Task: estimate the dielectric-dependent range-separated hybrid r²SCAN result for W on an outer site of N in free-standing monolayer WSi2N4 (remark: such values missed their lab check).
Answer: charge-state transition level (0/−) referenced to the VBM 2.07 eV, charge-state transition level (0/−) under the CBM 1.19 eV and position of the 0/-1 defect transition level relative to E_vac -3.72 eV

Q: What does r²SCAN+rVV10 give for NF3 adsorbed on Ru(0001) precovered with 1 ML H in fcc hollows (not dissociated, surface concentration 0.99E14 cm-2) (remark: not checked against measurements)?
A: The adsorption energy, negative when adsorption is favourable is -0.21 eV.